Calculated properties

Calculations on interstitial H near the β-Ga2O3(-201)/a-SiO2 interface (5.2 Å into the β-Ga2O3 from interface 1, bonded to 1 O at charge +1, bonded to 1 Ga at charge -1) with TASK (remark: one site in one model; one charge is only metastable; the H stays a proton, with its electrons on the stack's own atoms; its depth differs with its charge; the same calculation in HSE06 missed its lab check) yield an ε(+1/0) − E_VBM(β-Ga2O3) of 4.48 eV.